Computed values

Li₂CdSnBr₆ (R3, #146), ε_biax = +0.75% in the (10-10) plane by r2SCAN → energy difference ΔE with respect to the unstrained lattice 0.375 meV/atom, average in-plane normal stress (+ tensile, − compressive) 0.287 GPa
hcp Au (P63/mmc), -1% uniaxial strain along [11-20] by PBEsol (remark: doubtful: the k-mesh, or the interpolation on it, may be too coarse) → energy difference ΔE with respect to the unstrained lattice 0.788 meV/atom, σ_uniaxial (tensile > 0) -1.598 GPa
CsRb₂MgBr₅ (Immm, #71), ε_biax = +0.75% in the (100) plane by LDA → energy difference ΔE with respect to the unstrained lattice 0.569 meV/atom, average in-plane normal stress (+ tensile, − compressive) 0.345 GPa
corundum-type Ga₂O₃, (10-10) in-plane biaxial strain of -3.6%, no out-of-plane cell relaxation by SevenNet-0 (machine-learned potential) → energy difference ΔE with respect to the unstrained lattice 40.48 meV/atom, average in-plane normal stress (+ tensile, − compressive) -19.55 GPa
A-La₂O₃, -1.5% [11-20] uniaxial strain by MS1 → energy difference ΔE with respect to the unstrained lattice 0.790 meV/atom, σ_uniaxial (tensile > 0) -1.031 GPa
pyrite PtN₂, ε_biax = +0.8% in the (001) plane by PBEsol → energy difference ΔE with respect to the unstrained lattice 3.054 meV/atom, average in-plane normal stress (+ tensile, − compressive) 6.502 GPa
In₃Al₂P₂Sb₃ (R3m, #160), -1.5% [1-100] uniaxial strain by HSE06 → energy difference ΔE with respect to the unstrained lattice 1.640 meV/atom, σ_uniaxial (tensile > 0) -1.184 GPa
Rh₂In₂Sn (P-3m1, #164), ε_biax = -3% in the (0001) plane by HSE06 (remark: doubtful) → energy difference ΔE with respect to the unstrained lattice 27.05 meV/atom
ordered CdS₀.₆Te₀.₄ (I-4m2, #119), -1.5% [001] uniaxial strain by optB88-vdW → energy difference ΔE with respect to the unstrained lattice 0.420 meV/atom, σ_uniaxial (tensile > 0) -0.284 GPa
2H-YCuO₂ (P6₃/mmc, #194), ε_biax = +1.6% in the (10-10) plane by PBEsol → energy difference ΔE with respect to the unstrained lattice 5.860 meV/atom, average in-plane normal stress (+ tensile, − compressive) 3.998 GPa
HfZrS4 (P2/m), -1% uniaxial strain along [010] by rVV10 → energy difference ΔE with respect to the unstrained lattice 0.931 meV/atom, σ_uniaxial (tensile > 0) -1.296 GPa
NbP2 (C2/m), +2.4% uniaxial strain along [010] by PET-OMat-S (machine-learned potential) → energy difference ΔE with respect to the unstrained lattice 5.244 meV/atom, σ_uniaxial (tensile > 0) 4.022 GPa
Ta2ZnAl (Amm2), +3% biaxial strain in the (001) plane by PET-MAD-S 1.6 (machine-learned potential) → energy difference ΔE with respect to the unstrained lattice 26.54 meV/atom, average in-plane normal stress (+ tensile, − compressive) 8.391 GPa
HgBe₃S₂Se₂ (Pmm2, #25), ε_biax = -0.8% in the (001) plane by LDA → energy difference ΔE with respect to the unstrained lattice 0.880 meV/atom, average in-plane normal stress (+ tensile, − compressive) -0.962 GPa
MnRe3Ga4Si4 (I4mm), +3% uniaxial strain along [110] by PET-MAD-S 1.6 (machine-learned potential) → energy difference ΔE with respect to the unstrained lattice 10.31 meV/atom, σ_uniaxial (tensile > 0) 8.325 GPa
RbLi₂SbBr₆ (R-3, #148), (0001) in-plane biaxial strain of +1.6%, no out-of-plane cell relaxation by vdW-DF-cx → energy difference ΔE with respect to the unstrained lattice 2.277 meV/atom, average in-plane normal stress (+ tensile, − compressive) 0.672 GPa
Li₄CuNBrCl (Imm2, #44), ε_biax = +0.5% in the (010) plane by WC → energy difference ΔE with respect to the unstrained lattice 0.288 meV/atom, average in-plane normal stress (+ tensile, − compressive) 0.558 GPa
AlTe (R-3m), -1.5% biaxial strain in the (0001) plane by PET-OMat-S+D3(BJ) (machine-learned potential) → energy difference ΔE with respect to the unstrained lattice 3.473 meV/atom, average in-plane normal stress (+ tensile, − compressive) -1.259 GPa
ordered Cd₀.₅Zn₀.₅S (R3m, #160), shear strain of +3% between the [0001] and [11-20] directions by r2SCAN → energy difference ΔE with respect to the unstrained lattice 1.177 meV/atom, shearing stress 0.562 GPa
Ti₂CuAg₃ (P-6m2, #187), ε_biax = +0.75% in the (11-20) plane by EAM (force field) → energy difference ΔE with respect to the unstrained lattice 0.991 meV/atom, average in-plane normal stress (+ tensile, − compressive) 1.213 GPa
La₂O₂Te (I4/mmm, #139), +1.5% [110] uniaxial strain by PBEsol → energy difference ΔE with respect to the unstrained lattice 1.846 meV/atom, σ_uniaxial (tensile > 0) 1.903 GPa
orthorhombic BaSi2 (Pnma), -1% uniaxial strain along [010] by r2SCAN → energy difference ΔE with respect to the unstrained lattice 0.500 meV/atom, σ_uniaxial (tensile > 0) -0.537 GPa
ZnS (P3m1), +2.4% biaxial strain in the (0001) plane, other dimensions held by SevenNet-l3i5 (machine-learned potential) → energy difference ΔE with respect to the unstrained lattice 11.34 meV/atom, average in-plane normal stress (+ tensile, − compressive) 3.543 GPa
Pb₃SnSe₄ (R-3m, #166), (0001) in-plane biaxial strain of -3%, no out-of-plane cell relaxation by HISS → energy difference ΔE with respect to the unstrained lattice 21.36 meV/atom, average in-plane normal stress (+ tensile, − compressive) -4.279 GPa